Calculated properties

WMoS2Se2 (space group P-6m2, no. 187), +1.5% uniaxial strain along [1-100]
functional: PET-MAD-S 1.6+D3(BJ) (machine-learned potential)
energy relative to the unstrained cell: 2.852 meV/atom
uniaxial stress, positive in tension: 3.057 GPa